First-principles data

Within r2SCAN, defect complex V_O + 2 H near the heterointerface of an amorphous HfO2 film on amorphous In3GaZn2O8 (2.9 Å into the amorphous In3GaZn2O8 from interface 1) (remark: one site in one model; includes a wider rearrangement of the stack; a lower structure may be missing; the passivant doesn't stay bonded at the defect; not checked against measurements) is found to have a binding energy (positive if bound) relative to 2 separate atoms of interstitial H 6.3 Å into the amorphous In3GaZn2O8, Fermi level at the VBM of amorphous In3GaZn2O8 of -0.87 eV and an interstitial-H binding energy (positive if bound) relative to 2 separate H_i 6.3 Å into amorphous In3GaZn2O8, Fermi energy at the a-In3GaZn2O8 gap center of -0.87 eV.